Simulation summary

formula  symmetry  case  method  remark  surface energy [J/m²]
calcium manganese germanide (CaMnGe)  No. 129  (001) slab  r2SCAN  -  0.52
Cu6I5Br  Cm  (13-1) surface  r²SCAN+rVV10  -  0.25
SrGaAsO (11-20) surface  No. 186  -  r2SCAN  -  0.75
Ti-Ta-Fe-Al compound TiTa2Fe8Al  No. 156  (10-11) slab  r2SCAN  -  2.64
BeAl2SiN4 (230) surface  No. 31  -  r2SCAN  -  2.33
scandium iron boride (ScFe3B2)  No. 191  (10-10) slab  r2SCAN  -  2.29
lithium manganese vanadium oxide (Li2MnV3O8)  No. 146  (01-12) slab  r2SCAN  -  0.77
Cs2ZrF6  P-3m1  (01-11) surface  r2SCAN  -  0.17
Ru-Mn-Al compound Ru2MnAl  No. 225  (110) slab  r2SCAN  -  2.64
potassium chlorite (112) surface  No. 63  -  r2SCAN  -  0.04
YBO3  Cmcm  (110) surface  r2SCAN  -  0.80
antiperovskite Fe3SnC (110) surface  No. 221  -  r2SCAN  -  1.54
Cu-Au-Sn compound CuAuSn  No. 139  (110) slab  r²SCAN+rVV10  -  1.03
CdCr2SeS3  Imm2  (103) surface  r2SCAN  may be polar  0.79
Sr2OTe (113) surface  No. 129  -  r2SCAN  perhaps lowered by a distortion  0.36
niobium iron phosphide (Nb4FeP)  No. 125  (001) slab  r2SCAN  -  2.39
magnesium zinc oxide (MgZnO2)  No. 156  (10-10) slab  r2SCAN  -  1.31
GaAl3N4  Pm  (011) surface  r2SCAN  -  2.28
calcium scandium oxide (CaSc4O6)  No. 63  (130) slab  r2SCAN  -  1.07
auric oxide (100) surface  No. 43  -  r2SCAN  -  1.50
Te17Se12 (01-1) surface  No. 1  -  r²SCAN+rVV10  may be polar  0.20
Mn12Ge5  R32  (10-14) surface  r2SCAN  -  1.36
tantalum aluminum antimonide (Ta6AlSb)  No. 200  (111) slab  r2SCAN  -  2.05
Nb-Mn compound Nb8Mn  No. 139  (210) slab  r2SCAN  -  2.44
Os2Sn3  P-4c2  (113) surface  r2SCAN  may be polar  1.46
1T-zirconium disulfide (0001) surface  -  -  r2SCAN  -  0.04
β-dicalcium silicate (010) surface  No. 14  -  r2SCAN  -  1.00
sodium gadolinium titanium oxide (NaGdTi2O6)  No. 31  (110) slab  r2SCAN  -  1.25
calcium orthotellurate (10-1) surface  No. 14  -  r²SCAN+rVV10  -  1.59
As4Se4  P21/c  (12-1) surface  r²SCAN+rVV10  -  0.21
terbium platinum germanide (Tb2PtGe3)  No. 191  (21-31) slab  r2SCAN  -  1.09
calcium lanthanum sulfide (211) surface  No. 122  -  r2SCAN  -  0.73